Computed values

InIBr [C2] | r2SCAN+rVV10 | hole mass (along b) 0.44 m_e | hole mass (at 19° from [101]) 0.66 m_e | hole mass (at 6° from [10−1]) 0.91 m_e
triclinic C$_8$H$_{14}$NO$_7$V [P-1] | r2SCAN+rVV10 | hole mass (at 12° from [01−1]) 20 m_e
monoclinic Rb$_2$Mg$_2$SeS$_2$ [C2/m] | r2SCAN+rVV10 | hole mass (along b) 0.48 m_e | hole mass (at 11° from a) 19 m_e | hole mass (at 11° from the normal to the ab plane) 31 m_e
monoclinic Ca$_2$MgMoO$_6$ [P2$_1$/c] | r2SCAN | hole mass (at 4° from the normal to the bc plane) 6.5 m_e | hole mass (at 4° from c) 16 m_e | hole mass (along b) 21 m_e
rhombohedral strontium nitride iodide (Sr$_2$NI) [R-3m] | r2SCAN+rVV10 | hole mass (in the ab plane) 7.5 m_e
rhombohedral Li$_2$CdGeCl$_6$ [R3] | r2SCAN | hole mass (in the ab plane) 3.4 m_e | hole mass (along c) 3.0 m_e
orthorhombic cesium auride (CsAu) [Cmcm] | r2SCAN | hole mass (along c) 0.33 m_e | hole mass (along b) 0.41 m_e | hole mass (along a) 0.42 m_e
Ga2HfCl6 [P-31m] | r2SCAN+rVV10 | hole mass (in the ab plane) 0.52 m_e | hole mass (along c) 4.0 m_e
monoclinic KPbVO$_5$ [C2/c] | r2SCAN | hole mass (at 13° from c) 2.2 m_e | hole mass (at 13° from the normal to the bc plane) 5.3 m_e | hole mass (along b) 13 m_e
monoclinic RbKNa$_2$I$_4$ [P2/m] | r2SCAN+rVV10 | hole mass (at 6° from the normal to the bc plane) 2.5 m_e | hole mass (along b) 2.5 m_e | hole mass (at 6° from c) 2.6 m_e
LuB6O9(OH)3 [R3c] | r2SCAN | hole mass (in the ab plane) 11 m_e | hole mass (along c) 7.5 m_e
triclinic C$_{22}$H$_{36}$N$_6$NiO$_2$S$_4$ [P-1] | r2SCAN+rVV10 | hole mass (along a) 1.8 m_e
monoclinic KTl$_3$V$_2$Cl$_9$ [C2/m] | r2SCAN+U+rVV10 | hole mass (at 15° from [101]) 6.8 m_e | hole mass (along b) 19 m_e | hole mass (at 24° from c) 21 m_e
trigonal KHgInCl$_6$ [P-31c] | r2SCAN+rVV10 | hole mass (in the ab plane) 7.2 m_e
WSb3(PO4)6 [R3] | r2SCAN+U | hole mass (in the ab plane) 9.6 m_e | hole mass (along c) 13 m_e
tetragonal LaAuO [P4/nmm] | r2SCAN | hole mass (in the ab plane) 2.4 m_e | hole mass (along c) 0.26 m_e
triclinic Li$_4$FeW$_2$SbO$_{12}$ [P1] | r2SCAN+U | hole mass (at 2° from [110]) 1.9 m_e | hole mass (at 5° from [1−10]) 8.1 m_e
Rb2VI4Br2 [C2/m] | r2SCAN+U+rVV10 | hole mass (along b) 0.63 m_e | hole mass (at 30° from the normal to the ab plane) 1.1 m_e | hole mass (at 5° from [10−1]) 5.2 m_e
trigonal Ba$_3$MgPa$_2$O$_9$ [P-3m1] | r2SCAN | hole mass (in the ab plane) 4.0 m_e | hole mass (along c) 1.1 m_e
triclinic Ag2 Ce1 Cl8 Cu1 [P-1] | r2SCAN+rVV10 | hole mass (along [1−10]) 0.98 m_e | hole mass (at 7° from the normal to the ab plane) 7.0 m_e | hole mass (at 7° from [110]) 16 m_e
K3La3US8 [R-3m] | r2SCAN+rVV10 | hole mass (in the ab plane) 2.2 m_e
monoclinic C$_4$H$_8$N$_3$O$_3$P [P2$_1$] | r2SCAN+rVV10 | hole mass (along c) 2.1 m_e | hole mass (normal to the bc plane) 3.9 m_e | hole mass (along b) 42 m_e
BeSiAsP [Cc] | r2SCAN | hole mass (at 12° from c) 0.27 m_e | hole mass (along b) 0.46 m_e | hole mass (at 12° from the normal to the bc plane) 0.69 m_e
monoclinic Na$_2$FeIO$_6$ [P2$_1$/c] | r2SCAN | hole mass (along b) 0.83 m_e | hole mass (along a) 1.2 m_e